Simulation summary

At the r2SCAN level, YScIn2 (space group Pmmm, orthorhombic) shows an elastic constant (C11) of 84.8 GPa, an elastic constant (C12) of 56.8 GPa, an elastic constant (C13) of 51.2 GPa, an elastic constant (C22) of 91.3 GPa, an elastic constant (C23) of 57.5 GPa and an elastic constant (C33) of 87.9 GPa.

According to r2SCAN, RhPd3Si4 (space group Pm, monoclinic) has an elastic constant (C11) of 289 GPa, an elastic constant (C12) of 141 GPa, an elastic constant (C13) of 109 GPa, an elastic constant (C22) of 200 GPa, an elastic constant (C23) of 159 GPa and an elastic constant (C33) of 288 GPa.

At the r2SCAN level, Sc5AuIn4 (space group P4/mmm) shows an elastic constant (C11) of 93.6 GPa, an elastic constant (C12) of 56.1 GPa, an elastic constant (C13) of 70.8 GPa, an elastic constant (C33) of 95.8 GPa, an elastic constant (C44) of 58.6 GPa and an elastic constant (C66) of 52.2 GPa.

According to r2SCAN, orthorhombic barium disilicate has an elastic constant (C44) of 19.5 GPa, an elastic constant (C55) of 26.8 GPa and an elastic constant (C66) of 0.9 GPa.